Simulation summary

| formula | system | functional | remark | result |
|---|---|---|---|---|
| bilayer of GaSe-type In2SSe (Se-In-In-S from the bottom) on InSe with its upper layer shifted 5/6 of the cell's long diagonal from AbbA AccA stacking | sites lettered from the bottom, anions in capitals, strained to a common lattice, AbbA BaaB is at 1/3 | r2SCAN+rVV10 | not checked against measurements | energy relative to AbbA BaaB stacking 52.70 meV per unit cell; interlayer spacing between the facing atomic planes 3.565 Å; electrostatic potential step (vacuum above minus below) -174.9 mV |
| antiparallel bilayer of GaS midway between AbbA BaaB and AbbA CbbC stacking | site order: bottom to top, uppercase = anion | rev-vdW-DF2 | not checked against measurements; sensitive to the choice of valence shells | energy relative to AbbA BaaB stacking 12.59 meV per unit cell; interlayer spacing between the facing atomic planes 3.238 Å |